Computed values

| crystal | space group | case | functional | remark | ²⁷Al isotropic hyperfine coupling constant [MHz] | axial part b of the aluminum-27 hyperfine interaction (A∥ = A_iso + 2b) [MHz] |
|---|---|---|---|---|---|---|
| wurtzite AlN | P63mc | Ge on Al's site, charge 0, spin 1/2, about Cs symmetry, nucleus: Al with 4 N at 1.89 to 1.90 Å, 5.2 Å from the atom with the most spin | PBEsol on HSE06 geometries | this charge is never the stable one; rough, as it's sensitive to the k-mesh; the isotropic part lacks core polarization | 11.1 | 0.17 |
| α-Al2O3 | - | H–F complex (H_{i}–F_{O}), charge -1, spin 1/2, about C1 symmetry, nucleus: Al with 1 H at 1.58 Å and 5 O at 1.88 to 2.15 Å, 3.6 Å from the atom with the most spin | DFT-HSE06 | this charge is never the stable one; the isotropic part lacks core polarization | 289 | 9.49 |